DFT results

single oxygen vacancy flanked by 2 N that substitute for 2 O, near the interface of amorphous La2O3 on amorphous SiO2, in the amorphous La2O3, 1.8 Å away from interface 1 / DFT-HSE06 (remark: one site in one model; a metastable level; involves a charge at which two N have bonded as N2 or its anion; the defect moves or rebonds away from this site; includes a wider rearrangement of the stack; an unsure charge correction; this method missed its lab check) / Fermi level above the amorphous La2O3 VBM at which charge states +3 and +2 have equal formation energy 2.71 eV